Calculated properties

Compound, Space group, Case, lab value, Theory, Remark, Result
Li₂TlAlSe₄, I4̄, (001) in-plane biaxial strain of -3%, -, r²SCAN, -, volume per atom 24.6 Å³ per atom
Sc₂S₂Se, Immm, -, -, LDA, -, bulk modulus B 63 GPa
LiGeNO, Pmmn, -, -, HSE06, -, computed smallest direct gap 3.491 eV
Ta2Nb2NiPd, P4mm, -, -, r²SCAN, "doubtful: the k-mesh, or the interpolation on it, may be too coarse", highest phonon frequency at q = 0 for the cell used in the calculation 250.8 1/cm
Na2TlNbO4, I-42m, -2% biaxial strain in the (001) plane, -, r²SCAN, -, lowest ω_opt(Γ) (< 0 if imaginary) 30.18 1/cm; mean clamped-ion dielectric constant 3.623; polarization-averaged long-wavelength refractive index 1.903; optical birefringence (extraordinary minus ordinary) -0.063
LiAgSe, Pmn2₁, -, -, PET-OMAD-S (machine-learned potential), -, volume per atom 19.4 Å³ per atom
Ca₂HgZnSe₄, R3m, -, -, r²SCAN, without LO-TO splitting, top zone-centre optical mode 264 1/cm
Cu₂Ga₂SeTe₃, C2, (001) in-plane biaxial strain of -1.2%, -, PET-OMat-S (machine-learned potential), -, elastic strain energy 1.972 meV/atom; average of the two in-plane principal stresses (tension taken as positive) -0.988 GPa
SnSc₄S₇, P3̄m1, -, -, LDA, -, computed smallest direct gap 1.312 eV
In₆SbAs₅, Cm, -, -, PBEsol, -, density of states N(E) averaged over approximately E_F ± 0.4 eV 0.085 states/eV per atom
InGeTe2, R-3m, -1.5% biaxial strain in the (0001) plane, -, PBEsol, -, computed bandgap 0.00 eV
HgZn4Te5, R3m, at 1 GPa, -, r²SCAN, without LO-TO splitting, top zone-centre optical mode 199 1/cm
HfNbSi, Ima2, -, -, PBEsol+DMFT, -, largest persistent d-electron local moment in the paramagnet 0.078 Bohr magnetons; instantaneous d-shell moment (maximum over sites) 1.739 Bohr magnetons; QP mass enhancement 1.061
BeLi₂SnS₄, I4̄, -, -, B1WC, -, computed bandgap 3.61 eV
Al4SbBi3, P-43m, -, -, HSE12s, -, volume per atom 31.2 Å³ per atom
Ta2Ti2CN, P3m1, -, -, PBEsol, -, ΔE_f -0.96 eV atom⁻¹
YNiCuZn, R3m, -, -, PET-OMat-S (machine-learned potential), -, bulk modulus B 80 GPa
Ti₃Cu₄Si₂, P6̄2m, -, -, MACE-MPA-0 (machine-learned potential), -, volume per atom 13.9 Å³ per atom
Y3As2Bi, P-3m1, -, -, rev-vdW-DF2, -, volume per atom 26.7 Å³ per atom
Ge₂Si, I4̄m2, sheared by +4.5% between the [001] and [110] axes, -, B1WC, -, computed smallest direct gap 0.973 eV
33R-SiC, R3m, "+1% biaxial strain in the (11-20) plane, other dimensions held", "unstrained SiC (33R, R3m): band gap = 3.0 eV", PBEsol+D3(BJ), -, computed bandgap 1.79 eV
MgZn₄Se₃Te₂, R3m, -, -, r²SCAN, without LO-TO splitting, top zone-centre optical mode 313 1/cm
Sr₂ZnO₂Br₂, C2/m, -, -, r2SCAN+D3(BJ)-ATM, -, m_h* (harmonic average over directions) 1.847 m_e
Ba₂Zn₃Ga, Pmm2, -, -, HISS, -, computed bandgap 0.00 eV